Calculated properties

According to LDA, hexagonal RhCo$_6$Al in P$\bar{6}$m2 has an average DOS within approximately ±0.2 eV of the Fermi level of 1.449 states/eV per atom, a spin polarisation in the vicinity of the Fermi level of -44.14 % and a largest local spin magnetic moment μ$_{spin}$ of 1.421 μ_B.
According to PBEsol+SOC, tetragonal Pt$_5$NiZn$_4$ in P4/mmm has an average DOS within approximately ±0.2 eV of the Fermi level of 0.563 states/eV per atom, a largest local spin magnetic moment μ$_{spin}$ of 0.609 μ_B and a maximum absolute local orbital moment of 0.036 μ_B.
According to rev-vdW-DF2, trigonal NbWMoS$_6$ in P3m1 has an average DOS within approximately ±0.2 eV of the Fermi level of 0.303 states/eV per atom.
At the HSE level, Sr4Hg5La in P4/mmm shows an average DOS within approximately ±0.2 eV of the Fermi level of 0.641 states/eV per atom.
At the GGA-PBEsol level, B2 ErZn in Pm-3m (on the lattice of YZn) shows an average DOS within approximately ±0.2 eV of the Fermi level of 2.889 states/eV per atom, an average Fermi velocity of 1.024 10⁵ m/s, a spin polarisation in the vicinity of the Fermi level of -78.12 % and a largest local spin magnetic moment μ$_{spin}$ of 2.433 μ_B.
According to optB88-vdW, InPd6Te in P4/mmm has an average DOS within approximately ±0.2 eV of the Fermi level of 0.574 states/eV per atom.
According to r²SCAN, SrPdSi2 in Cmcm has an average DOS within approximately ±0.2 eV of the Fermi level of 0.408 states/eV per atom.
According to r²SCAN, TiCo2NiSi5 in P3m1 (+0.8% uniaxial strain along [11-20]) has an average DOS within approximately ±0.2 eV of the Fermi level of 0.375 states/eV per atom, an energy relative to the unstrained structure of 0.577 meV per atom and a stress along the uniaxial loading direction (positive for tension) of 1.707 GPa.
At the GGA-PBEsol level, CoPd5 in P-6m2 (+1.6% biaxial strain in the (0001) plane, other dimensions held) shows an average DOS within approximately ±0.2 eV of the Fermi level of 1.429 states/eV per atom, a spin polarisation in the vicinity of the Fermi level of -47.99 %, a largest local spin magnetic moment μ$_{spin}$ of 2.067 μ_B, an orbital magnetic moment of the most magnetic element of 0.116 μ_B, an energy relative to the unstrained structure of 9.700 meV per atom and a mean biaxial stress (tension positive) of 6.713 GPa.
According to vdW-DF2, trigonal W$_2$HfS$_5$Te in P3m1 has an average DOS within approximately ±0.2 eV of the Fermi level of 0.184 states/eV per atom.
At the SOGGA level, PdPt6 in C2/m shows an average DOS within approximately ±0.2 eV of the Fermi level of 1.856 states/eV per atom.
At the GGA-PBEsol level, HfTiW2C3 in Cm (using the TiNbW2C3 cell parameters) shows an average DOS within approximately ±0.2 eV of the Fermi level of 0.331 states/eV per atom.
According to MS0, tetragonal Pb$_2$MnMoO$_6$ in I4/m (remark: doubtful) has an average DOS within approximately ±0.2 eV of the Fermi level of 0.282 states/eV per atom, a spin polarisation in the vicinity of the Fermi level of -80.16 % and a largest local spin magnetic moment μ$_{spin}$ of 3.571 μ_B.
At the GGA-PBEsol level, trigonal Rh$_2$Co$_7$Ni in P3m1 (pressure: 20 GPa) shows an average DOS within approximately ±0.2 eV of the Fermi level of 1.133 states/eV per atom, a spin polarisation in the vicinity of the Fermi level of -9.51 % and a largest local spin magnetic moment μ$_{spin}$ of 1.595 μ_B.
According to GGA-PBEsol, monoclinic TiWCo$_2$Si$_4$ in P2/m has an average DOS within approximately ±0.2 eV of the Fermi level of 0.611 states/eV per atom and a largest local spin magnetic moment μ$_{spin}$ of 0.135 μ_B.
According to vdW-DF3-opt2, tetragonal Ba$_2$IrRhSb$_2$F$_2$ in P$\bar{4}$m2 has an average DOS within approximately ±0.2 eV of the Fermi level of 0.554 states/eV per atom.